Computed values

the reaction OBO* → BO* + O* on Ru(10-15) by rev-vdW-DF2 (remark: not checked against measurements) → reaction energy (each species adsorbed separately) -0.23 eV
the reaction MoO((CH3)3CN)* → Mo((CH3)3CN)* + O* on Mo(111) by r2SCAN+rVV10//rev-vdW-DF2 (remark: this method puts whole depositions too far uphill) → reaction energy (each species adsorbed separately) 0.71 eV
SiOCH, modeled as methylated amorphous SiO2 with 2.8 Si-CH3 and 1.4 OH per nm², reaction O-H* + SiH2I2 → O-SiHI2* + H2, simulation cell cross-section 1.45 nm² by r2SCAN+rVV10 (remark: not checked against measurements; one patch of a glass that a learned potential made; the slab may have a lower form) → reaction energy (from the separated reactants to the adsorbed products) -1.34 eV, reaction energy (from the separated reactants to the separated products) -1.30 eV, desorption energy of the gaseous product 0.03 eV